{"compound": "ZrTiO4 (zirconium titanate)", "space_group": "P2/c", "method": "DFT (PBEsol)", "mean atomic volume [Å³/atom]": 10.5}
{"compound": "PdNiF6", "space_group": "R-3", "system": "(11-20) surface, 9.8 Å film", "method": "PBEsol+U", "CBM depth below vacuum [eV]": 7.32}
{"compound": "PdSbF6(001) surface", "space_group": "Fm-3m", "system": "12.5 Å film", "method": "WC", "remark": "doubtful: this method may have relaxed the cell to another structure than the given one", "E_vac − EF [eV]": 7.64}
{"compound": "Sn3Ge3N8", "space_group": "Imm2", "method": "GW (G0W0@PBEsol)", "calculated E_gap [eV]": 1.62}
{"compound": "Rh4Zr4SbAs3", "space_group": "P-43m", "method": "DFT-LDA", "remark": "doubtful: it includes the strain energy of another functional's geometry", "formation enthalpy [eV per atom]": -1.03}
{"compound": "hafnium titanium sulfide HfTiS4", "space_group": "P21/m", "system": "neutral S monovacancy (V_{S}) (next to 3 Ti), 36-atom cell, from the pure elements", "method": "PET-OMat-S+D3(BJ) (machine-learned potential)", "energy of formation [eV]": 2.05}
{"compound": "Mg2SnGe3O6", "space_group": "Cm", "method": "r2SCAN meta-GGA", "theoretical density [g/cm3]": 4.446, "average nearest-neighbor distance [Å]": 2.018, "cell parameter a [Å]": 9.293, "lattice parameter b [Å]": 5.234, "c-axis length [Å]": 7.937, "β (conventional cell) [deg]": 111.4}
{"compound": "1T-vanadium(IV) sulfide", "system": "Ta dopant on a vanadium site (Ta_{V}), 1 in 9", "method": "r2SCAN+D3(BJ)", "ΔE_sub [eV]": -0.79}
{"compound": "Cu4ScInAl2S4Se4", "space_group": "C2", "method": "PET-OMat-S (machine-learned potential)", "formation enthalpy [eV per atom]": -0.73}
{"compound": "Ti4CuZn intermetallic", "space_group": "P4/mmm", "method": "MACE-MPA-0 (machine-learned potential)", "c44 [GPa]": 84.59, "isotropic Poisson ratio (VRH)": 0.332, "longitudinal sound velocity vl (polycrystalline) [km/s]": 5.761, "aggregate shear-wave velocity VS [km/s]": 2.889, "Debye temperature from elastic constants [K]": 384.7}
{"compound": "Hf5Se7Te3", "space_group": "P3m1", "system": "neutral Te monovacancy (V_{Te}) (site 1 of 3), 45-atom cell", "method": "r2SCAN+D3(BJ)", "mean outward relaxation of the nearest neighbours around the defect [Å]": 0.270, "largest host-atom relaxation distance [Å]": 0.293}
{"compound": "LiCu2SbS4", "space_group": "Pc", "method": "r2SCAN meta-GGA", "remark": "doubtful: it includes the strain energy of another functional's geometry", "formation enthalpy [eV per atom]": -0.54}
{"compound": "TiAl (titanium monoaluminide)", "space_group": "I41/amd", "method": "MGGAC", "electronic DOS in a window of about ±0.4 eV centered on the Fermi energy [states/eV per atom]": 0.536}
{"compound": "Y2Rh2Zn", "space_group": "C2/c", "system": "(010) surface, 5.3 Å film", "method": "HSE06 hybrid DFT", "calculated E_gap [eV]": 0.00}
{"compound": "Ag3NbSe2Te2", "space_group": "Cmm2", "system": "neutral Nb interstitial, 32-atom cell", "method": "DFT (PBEsol)", "net spin magnetization integrated over the cell [μB]": 1, "maximum local spin moment [μB]": 0.431}
{"compound": "magnesium cadmium zinc oxide Mg2CdZnO4", "space_group": "P4/mmm", "system": "neutral Mg monovacancy (V_{Mg}) (site 2 of 2), 32-atom cell", "method": "HSE06 hybrid DFT", "calculated largest gap near EF [eV]": 2.409, "calculated HOMO-LUMO energy gap ΔEHL [eV]": 0.000}
{"compound": "Ti2Rh", "space_group": "I4/mmm", "system": "Ta substituting for Ti, 1 in 18", "method": "r2SCAN meta-GGA", "cell parameter a [Å]": 3.052, "c-axis length [Å]": 9.842, "average of the 14 shortest interatomic distances from the doping site [Å]": 2.903, "change in cell volume per atom [%]": 0.498}
{"compound": "SnGeO4", "space_group": "C2/m", "method": "HSE06 hybrid DFT", "cell parameter a [Å]": 14.04, "lattice parameter b [Å]": 3.030, "c-axis length [Å]": 10.09, "theoretical density [g/cm3]": 5.391, "average nearest-neighbor distance [Å]": 1.927, "β (conventional cell) [deg]": 132.9}
{"compound": "tantalum titanium vanadium silicide Ta3TiV4Si4", "space_group": "I4mm", "method": "r2SCAN meta-GGA", "electronic DOS in a window of about ±0.4 eV centered on the Fermi energy [states/eV per atom]": 0.486}
{"compound": "Ca2PF(010) surface", "space_group": "Pmmn", "system": "4.2 Å film", "method": "LAK", "valence band maximum below the vacuum level [eV]": 2.63}
{"compound": "CrAg8", "space_group": "I4/mmm", "system": "(001) surface, 4.1 Å film", "method": "r2SCAN meta-GGA", "remark": "doubtful", "electronic DOS in a window of about ±0.2 eV centered on the Fermi energy [states/eV per atom]": 0.378, "spin polarization P close to the Fermi level [%]": -16.70}
{"compound": "CrSb3S8", "space_group": "R-3m", "system": "two-dimensional crystal, 1 layer", "method": "r2SCAN meta-GGA", "E_vac − EF [eV]": 5.48}
{"compound": "La3LuAl4O12", "space_group": "Im-3m", "method": "MS1", "remark": "doubtful", "orientationally averaged effective hole mass (harmonic average) [m₀]": 0.850}
{"compound": "vanadium iridium carbide V2IrC", "space_group": "R3m", "system": "(11-20) facet, 7.1 Å film", "method": "DFT (PBEsol)", "surface formation energy [J m-2]": 3.50}
{"compound": "cubic perovskite NbBaO3", "space_group": "Pm-3m", "method": "WC", "electronic DOS in a window of about ±0.4 eV centered on the Fermi energy [states/eV per atom]": 0.252}
{"compound": "B5N4As", "space_group": "Imm2", "method": "r2SCAN meta-GGA", "formation enthalpy [eV per atom]": -0.58}
{"compound": "alpha-sodium monouranate(100) surface", "system": "11.4 Å film", "method": "r2SCAN meta-GGA", "CBM depth below vacuum [eV]": 4.13}
{"compound": "ScPoBr", "space_group": "Pmmn", "system": "sheet, 2 layers", "method": "HSEsol", "valence band maximum below the vacuum level [eV]": 5.04}
{"compound": "NbSi3C4", "space_group": "Pm", "system": "neutral F in an interstitial position (F_{i}), 32-atom cell", "method": "DFT (PBEsol)", "electronic DOS in a window of about ±0.4 eV centered on the Fermi energy [states/eV per atom]": 0.205}
{"compound": "Ta12RhAuSb2", "space_group": "Pmm2", "method": "DFT (PBEsol)", "calculated E_gap [eV]": 0.00}
{"compound": "VMo4 intermetallic", "space_group": "C2/m", "system": "(100) facet, 18.9 Å film", "method": "r2SCAN meta-GGA", "electronic DOS in a window of about ±0.2 eV centered on the Fermi energy [states/eV per atom]": 0.637}
{"compound": "1T-niobium(IV) selenide", "method": "optB88-vdW", "electronic DOS in a window of about ±0.4 eV centered on the Fermi energy [states/eV per atom]": 0.563}